Calculated properties

Ca₃PBr₃ (space group Pm3̄m); DD-RSH-CAM with spin-orbit coupling; calculated DD-RSH-CAM direct–fundamental gap difference E_g,dir − E_g 0.00 eV
K₄H₃(BH₄) (space group R3m); DD-RSH-CAM; calculated DD-RSH-CAM direct–fundamental gap difference E_g,dir − E_g 0.09 eV
TlCaCl₃ (space group Pnma); DD-RSH-CAM with spin-orbit coupling; calculated DD-RSH-CAM direct–fundamental gap difference E_g,dir − E_g 0.05 eV
CaB₂S₄ (space group I4̄); DD-RSH-CAM; calculated DD-RSH-CAM direct–fundamental gap difference E_g,dir − E_g 0.22 eV